Calculated properties

When an F atom (in C2F3O2; bonded to C; one of 3 alike) of reacted CF3COOH (split into C2F3O2 (on Mo) and H (on Mo)) on p(2×1)-O/Mo(110) (0.5 ML, threefold hollow) (adsorption density 0.89 nm⁻²) is calculated with RPBE ΔSCF on r²SCAN+rVV10 geometries (remark: its lab check passed, but had no case like this; other products may be lower), the F 1s binding energy (referenced to the Fermi level, calibrated to one measured line) is 688.00 eV. When the reaction N-H* + SiMe3(NMe2) → N-SiMe3* + HNMe2 (SiMe3(NMe2) = (dimethylamino)trimethylsilane) on NH2-terminated α-cristobalite SiO2(101) (4.9 NH2/nm²) (1.63 nm² of surface per supercell) is calculated with HSE06-D3(BJ)//r²SCAN+rVV10 (remark: not checked against measurements; the slab has a lower form; the surface is metastable, as it has a lower form), the reaction energy before product desorption, relative to the separated reactants is -0.95 eV, the reaction energy from the separated reactants to the separated products is -0.53 eV and the desorption energy E_des of the gas-phase product is 0.42 eV. We ran r²SCAN+rVV10 on TiCl4 adsorbed on a full inhibitor layer of acetylacetone (enol) (bound by Hacac → C5H7O2* + ½ H2; 2.5 per nm²) on Ru(0001) (clean surface) (1.57 nm² of surface per supercell) and found that its d_min(Cl_molecule–H_inhibitor) is 2.71 angstrom, its z(Ti, precursor) − z(top heavy atom, undisturbed layer) is -0.1 angstrom and its net molecular charge in the adsorbed state (Bader partitioning) is -0.38 e. We ran harmonic transition-state theory on optB88-vdW//rev-vdW-DF2 on Ti(CH3)* + CH2* formation from Ti(CH2)(CH3)* on the (210) plane of TiSi with a terminating Si layer (unit cell edges b < c < a) (remark: the same calculation in rev-vdW-DF2 missed its lab check on barriers) and found that its log10(k_f/s⁻¹) at 200 °C is 4.8, its log10(k_f/s⁻¹) at 300 °C is 6.3, its log10(k_f/s⁻¹) at 400 °C is 7.3 and its log10(k_rev/s⁻¹) at 300 °C, per site at unit coverages is 10.0. We ran r²SCAN+rVV10//rev-vdW-DF2 on *CH3F → *CH3 + *F on the N/Ti-terminated TiN(100) facet (remark: the same calculation in rev-vdW-DF2 missed its lab check) and found that its activation energy from the adsorbed reactant is 0.62 eV and its transition-state energy referenced to the vapor-phase reactant is 0.13 eV. We ran ωB97M-V//ωB97X-D3(BJ) on ZnBr2⁺ → Br⁺ + ZnBr in the gas phase (remark: not checked against measurements) and found that its ΔE of dissociation at 0 K is 4.73 eV. When the reaction Si2H6(g) → SiH3* + SiH3* (dissociative adsorption) at the two atoms of one dimer (bare Si and bare Si) on H-terminated Si(001)-(2×1) apart from the reaction site, with one subsurface C atom directly below the reaction site (slab model with a 2.36 nm² lateral cell) is calculated with HSE06-D3(BJ)//r²SCAN+rVV10 with a ωB97M-V cluster correction (remark: r2SCAN+rVV10 missed its lab check on barriers; a lower path may exist), the transition-state energy relative to the adsorbed state is 0.73 eV, the transition-state energy relative to the separated reactants is 0.11 eV, the reverse barrier height E_b,rev is 2.92 eV and the overall barrier height, largest energy difference between any state and a later, higher one is 0.73 eV. We ran LAK on r²SCAN geometries on an O atom (bonded to 1 In, 1 Ga and 2 Zn; 3.22 Å from the defect) at interstitial H (charge +1; as a hydroxyl; nearest metals Zn at 2.4 Å, Zn at 2.5 Å, Zn at 2.6 Å, Ga at 2.6 Å and In at 2.6 Å) in melt-quenched amorphous InGaZnO4 (quench rate 270 K/ps) (remark: such values missed their lab check; a learned potential made the glass) and found that its oxygen-17 quadrupolar coupling C_Q is 2.64 MHz. When the aqueous equilibrium [Ga(H2O)6]³⁺ + C2H4NO2⁻ ⇌ [Ga(C2H4NO2)(H2O)4]²⁺ + 2 H2O (ligand, in any protonation state: glycinate) is calculated with ωB97M-V/SMD//B3LYP-D4 with no outer waters (remark: this method missed its lab check; the method's mean absolute error on like measurements is 8.1 log units), the log10 of the stability constant at 25 °C is 21.9 and the standard free energy of reaction (ΔG°_r, 25 °C) is -124.9 kJ mol⁻¹. We ran r²SCAN ΔSCF on r²SCAN+rVV10 geometries on a Hf atom (in Cl3Hf; bonded to 3 Cl, and to 3 O of the surface) of the adsorbed product of the step HfCl4 → HfCl3* + Cl* on clean anatase TiO2(101) (adsorption density 0.86 nm⁻²) (remark: not checked against measurements; the product may have lower forms; less sure for a transition metal in a compound) and found that its ΔE_B(Hf 4f7/2) relative to Hf bound to 4 Cl in HfCl4(g) is -1.78 eV, its initial-state component of the Hf 4f7/2 binding energy shift with respect to Hf coordinated by 4 Cl atoms in gaseous HfCl4 is -0.41 eV and its screening term in ΔE_B(Hf 4f7/2) relative to Hf bound to 4 Cl in HfCl4(g) is -1.37 eV. When the reaction Cu(hfac)2* → Cu(hfac)* + hfac* on Al-terminated θ-CuAl2(001) precovered with 15.9 Al per nm² (1.83 nm² cell, hfac: hexafluoroacetylacetonate) is calculated with harmonic transition-state theory on rev-vdW-DF2 (remark: this method missed its lab check on clean surfaces' barriers; it may split as it lands; may be too fast, as any rise to the separated fragments isn't counted), the log10(k_f/s⁻¹) at 200 °C is 11.5, the log10(k_f/s⁻¹) at 300 °C is 11.6 and the log10(k_f/s⁻¹) at 400 °C is 11.7. We ran r²SCAN+rVV10 on (Al, V) co-doped TiO2 in the α-PbO2 structure (1 Al and 1 V on Ti sites per 16 f.u.) (lowest in energy of the arrangements tried, cell shape and volume relaxed) (remark: this method missed its lab check; these methods wrongly put other TiO2 phases below rutile; the α-PbO2-type cell's phonons weren't tested) and found that its E_rel (rutile reference) is -28.1 meV per formula unit. When the electron-induced cleavage of a free C(OH)2 molecule into neutral C(OH), the OH⁺ fragment ion and 2 outgoing electrons is calculated with ωB97M-V//ωB97X-D3(BJ) (remark: not checked against measurements), the thermochemical onset at 0 K is 17.68 eV. We ran optB88-vdW//rev-vdW-DF2 on the (221) surface of nickel disilicide (NiSi2) (space group Fm-3m) (outer planes as cut: Si2/Ni/Si2/Ni at depths of 0.0/0.5/0.9/1.4 Å) (remark: not checked against measurements) and found that its vacuum work function is 5.03 eV. When NiSi2 (Fm-3m) is measured, the work function is 5.03 eV. When Ru diffusing by the vacancy mechanism in hafnium diboride (HfB2) (space group P6/mmm) (Hf-site species + V_Hf pair, chemical-potential range cut off by elemental precipitation or spontaneous vacancies, stability against other compounds not imposed) is calculated with r2SCAN (remark: this method missed its lab check; may not be converged with the cell's size; a lower path may be missing; diffusion in real samples may be far faster), the activation energy of diffusion with equilibrium vacancies, Hf-rich is 9.43 eV and the activation energy of diffusion with equilibrium vacancies, B-rich is 6.22 eV. When near-interface oxygen vacancy in a-Al2O3/a-InGaZnO4 (distance to interface 2 = 5.1 Å, in a-Al2O3, Al coordination number 3, E_F − E_VBM(a-InGaZnO4) = 0, μ from the O2 molecule) is calculated with HSE06 (remark: one site in one model; includes a wider rearrangement of the stack; not converged with the cell's size; a lower structure may be missing; not checked against measurements), the formation energy, charge state +2 is -2.01 eV.